Computed values

TaPd6Zn (P4/mmm, No. 123)
functional: r2SCAN+SOC
density of states within about 0.2 eV of the Fermi level: 0.362 states/eV per atom

La3Mg4Lu (P4/mmm, No. 123)
functional: DFT (LDA)
density of states within about 0.2 eV of the Fermi level: 0.997 states/eV per atom

Heusler Ni2CuSn, +3% shear deformation between [110] and [001]
functional: DFT (LDA)
density of states within about 0.2 eV of the Fermi level: 0.535 states/eV per atom
mean Fermi velocity: 6.243 10⁵ m/s

TaAuGa2 (P4/mmm)
functional: AM05
density of states within about 0.2 eV of the Fermi level: 0.365 states/eV per atom
mean Fermi velocity: 4.982 10⁵ m/s

SnGe9 (I-4m2, No. 119)
functional: GFN1-xTB (tight binding)
density of states within about 0.2 eV of the Fermi level: 0.033 states/eV per atom

YScSb (P4/nmm)
functional: WC
density of states within about 0.2 eV of the Fermi level: 0.901 states/eV per atom
shear modulus (Hill average): 44.77 GPa
Young's modulus (Hill average): 112.6 GPa
elastic constant C11: 120.1 GPa
elastic constant C12: 61.82 GPa
elastic constant C13: 43.35 GPa

Heusler LuNi2Sn, at the lattice parameters of UNi2Sn
functional: DFT-PBEsol
density of states within about 0.2 eV of the Fermi level: 0.657 states/eV per atom
mean Fermi velocity: 3.973 10⁵ m/s
shear modulus (Hill average): 35.47 GPa
Young's modulus (Hill average): 96.48 GPa
elastic constant C11: 161.7 GPa
elastic constant C12: 91.27 GPa

Sc2TiZnN (P4/mmm, No. 123), -1.5% axial strain in the [001] direction
functional: MS-B86bl
density of states within about 0.2 eV of the Fermi level: 0.492 states/eV per atom
energy relative to the unstrained cell: 2.790 meV/atom
uniaxial stress, positive in tension: -4.413 GPa

NiSi2 (Fm-3m), -1.5% biaxial strain in the (001) plane
functional: DFT-r2SCAN
density of states within about 0.2 eV of the Fermi level: 0.269 states/eV per atom
mean Fermi velocity: 6.666 10⁵ m/s
mean in-plane stress, positive in tension: -2.130 GPa

K2AgAuTe2 (P-6m2, No. 187)
functional: r2SCAN+D3(BJ)-ATM
density of states within about 0.2 eV of the Fermi level: 0.027 states/eV per atom

V5Ru3 (P4/mmm, No. 123), +2.25% equibiaxial strain in (001)
functional: DFT-HSE06
density of states within about 0.2 eV of the Fermi level: 0.717 states/eV per atom
energy relative to the unstrained cell: 21.98 meV/atom
mean in-plane stress, positive in tension: 11.71 GPa

La2PdNiSn2 (P-6m2, No. 187)
functional: DFT-HSE06
density of states within about 0.2 eV of the Fermi level: 0.736 states/eV per atom
shear modulus (Hill average): 30.16 GPa
Young's modulus (Hill average): 79.40 GPa
elastic constant C11: 142.2 GPa
elastic constant C12: 83.21 GPa
elastic constant C13: 55.58 GPa

TiTa2W4 (C2/m, No. 12)
functional: DFT-PBEsol
density of states within about 0.2 eV of the Fermi level: 0.759 states/eV per atom

MoNiAg2Al6 (Amm2, No. 38), -2% axial strain in the [100] direction
functional: vdW-DF-cx
density of states within about 0.2 eV of the Fermi level: 0.342 states/eV per atom

Co3Pt2Si5 (C2/m)
functional: DFT-r2SCAN
density of states within about 0.2 eV of the Fermi level: 0.394 states/eV per atom

CrTi2HfN4 (Cmmm, No. 65), -0.5% axial strain in the [010] direction
functional: DFT-PBEsol
density of states within about 0.2 eV of the Fermi level: 0.389 states/eV per atom
spin polarisation near the Fermi level: -19.70 %
largest spin moment on one atom: 1.433 μB
energy relative to the unstrained cell: 0.457 meV/atom
uniaxial stress, positive in tension: -2.976 GPa

Ca4Se3 (R-3m, No. 166)
functional: DFT-PBEsol
density of states within about 0.2 eV of the Fermi level: 0.226 states/eV per atom
shear modulus (Hill average): 23.54 GPa
Young's modulus (Hill average): 59.08 GPa
elastic constant C11: 73.38 GPa
elastic constant C12: 24.62 GPa
elastic constant C13: 22.66 GPa

Ta2MoGe2Si4 (C2, No. 5), at 3 GPa
functional: mBEEF
density of states within about 0.2 eV of the Fermi level: 0.307 states/eV per atom

Ag7Pb (Fm-3m, No. 225)
functional: vdW-DF-C09
remark: doubtful: the k-mesh, or the interpolation on it, may be too coarse
density of states within about 0.2 eV of the Fermi level: 0.274 states/eV per atom

La4O3 (I4/mmm, No. 139), -0.5% equibiaxial strain in (001)
functional: optB88-vdW
density of states within about 0.2 eV of the Fermi level: 0.691 states/eV per atom

CsCl-type IrAl, -0.75% axial strain in the [001] direction
functional: DFT (LDA)
remark: doubtful: the average over energy may be far from the value at the Fermi level itself, and can even change the other way
density of states within about 0.2 eV of the Fermi level: 0.352 states/eV per atom

Ru2CoSi (F-43m)
functional: SCAN
density of states within about 0.2 eV of the Fermi level: 0.600 states/eV per atom
mean Fermi velocity: 3.520 10⁵ m/s
spin polarisation near the Fermi level: 12.00 %
largest spin moment on one atom: 1.725 μB

TiNb2TaC4 (P2/m, No. 10), +1.2% shear deformation between [100] and [010]
functional: DFT-r2SCAN
density of states within about 0.2 eV of the Fermi level: 0.323 states/eV per atom
energy relative to the unstrained cell: 1.020 meV/atom
shear stress: 2.543 GPa

Pt4NiCu3 (P4/mmm, No. 123), +1.5% axial strain in the [100] direction
functional: DFT-HSE06
density of states within about 0.2 eV of the Fermi level: 0.336 states/eV per atom
spin polarisation near the Fermi level: -8.20 %
largest spin moment on one atom: 1.332 μB

CuIn5 (P4/mmm, No. 123), -4.5% equibiaxial strain in (100)
functional: DFT-HSE06
density of states within about 0.2 eV of the Fermi level: 0.381 states/eV per atom
mean in-plane stress, positive in tension: -2.336 GPa

Ti5WRu4 (P4/mmm, No. 123)
functional: AM05
density of states within about 0.2 eV of the Fermi level: 0.458 states/eV per atom

Ba2Mn2Rh2As3P (C2)
functional: optPBE-vdW
density of states within about 0.2 eV of the Fermi level: 0.589 states/eV per atom

V2Cr3Ru (R-3m)
functional: DFT-r2SCAN
density of states within about 0.2 eV of the Fermi level: 1.111 states/eV per atom
spin polarisation near the Fermi level: 25.12 %
largest spin moment on one atom: 0.891 μB

AlB2-type tantalum diboride, -1.5% axial strain in the [0001] direction
functional: DFT-PBEsol
density of states within about 0.2 eV of the Fermi level: 0.311 states/eV per atom
mean Fermi velocity: 9.086 10⁵ m/s
energy relative to the unstrained cell: 2.510 meV/atom
uniaxial stress, positive in tension: -5.842 GPa

CaPdSnGe (R3m), on the lattice of CaPdGaGe
functional: vdW-DF2
density of states within about 0.2 eV of the Fermi level: 0.449 states/eV per atom
mean Fermi velocity: 5.024 10⁵ m/s

zinc-blende iridium mononitride
functional: DFT-HSE06
density of states within about 0.2 eV of the Fermi level: 0.507 states/eV per atom
mean Fermi velocity: 6.645 10⁵ m/s

BaMgCu (P4/nmm, No. 129)
functional: DFT-r2SCAN
density of states within about 0.2 eV of the Fermi level: 0.728 states/eV per atom